{"compound": "GaSiSbSe", "space_group": "R3m", "method": "r2SCAN+rVV10", "calculated offset of the lowest direct gap above the band gap Eg in a free-standing single layer [eV]": 0.09, "ionisation energy of a free-standing layer [eV]": 5.19, "vacuum potential step across an isolated monolayer [eV]": 0.08, "calculated bandgap difference ΔEg (isolated layer minus bulk crystal) [eV]": 0.62, "net sheet magnetisation of a free-standing layer [μB per nm²]": 0}